DFT results

| formula | space group | case | theory | result | experimental value |
|---|---|---|---|---|---|
| YAu2Si2 | I4/mmm, no. 139 | Al-on-Si substitution (Al_Si), 1 of 10 replaced | r2SCAN meta-GGA | a-axis lattice constant 4.260 Å; c-axis lattice parameter 10.19 Å; average of the 5 shortest interatomic distances from the doping site 2.518 Å; change in average atomic volume 0.543 % | - |
| 3R beta-CuCNS | - | Ga-on-C substitution (Ga_C), 1 of 8 replaced | HSE06 hybrid DFT | calculated largest energy gap near the Fermi level 1.505 eV; calculated occupied-unoccupied gap 1.019 eV; cell spin magnetic moment 1 μB; max. atomic spin moment m_s 0.264 μB | CuCNS (β, R3m): optical gap = 3.6 eV (p-type, absorption edge at 345 nm, diffuse reflectance) |
| (100)-oriented BeZnS2 surface | Pna2_1, no. 33 | t_film = 9.3 Å | DFT-LDA | calculated lowest direct band-gap energy E_dir 3.020 eV | - |
| hexagonal perovskite Ba5Ta4O15 | - | Sn-on-Ta substitution (Sn_Ta) (3-fold site), 1 of 4 replaced | r2SCAN+D3(BJ) | cell spin magnetic moment 1 μB; max. atomic spin moment m_s 0.331 μB | - |
| AuInSb | P3m1 | - | mBEEF | DOS near E_F (about ±0.4 eV) 0.492 states/eV per atom | - |
| NiBiO4 | I4_1md, no. 109 | - | r2SCAN meta-GGA | net magnetic moment μ 0.17 μ_B/atom | - |
| (311)-oriented fcc Ag surface | - | t_film = 15.9 Å | DFT (PBEsol) | surface formation energy 1.20 J m-2 | Ag (Fm-3m): mean surface energy = 1.14 J/m² (crystal-vapour) |
| Ni6ZnGa8 | R-3, no. 148 | neutral interstitial Ga (Ga_i), 30 atoms per supercell, pure elements as reference | r2SCAN meta-GGA | formation energy 0.68 eV | - |